Calculated properties

With DFT-r2SCAN, we obtain for rubidium bisulfide (RbHS) [R3m] a pressure coefficient of the mean refractive index of 35.18 10⁻³ per GPa, a maximum stress-optic constant C of 13.43 per TPa, a maximum acousto-optic figure of merit M2 for longitudinal waves of 28.39 10⁻¹⁵ s³/kg and a maximum Brillouin figure of merit n⁷p²/(ρv) of 266.6 10⁻⁹ m² s/kg.

With DFT-PBEsol, we obtain for MnP-type NiSi [Pnma] a thermal pressure coefficient at 300 K (PBEsol) of 4.96 MPa/K.